Calculated properties

r2SCAN gives the Ru-Ir-Ni compound Ru5Ir2Ni [R-3m, rhombohedral] (with the lattice vectors of Ru5Co2Ni) a density of states within about 0.2 eV of the Fermi level of 1.380 states/eV per atom. vdW-DF-C09 predicts that the zirconium nickel silicide ZrNiSi [P-62m, hexagonal] has a density of states within about 0.2 eV of the Fermi level of 0.551 states/eV per atom.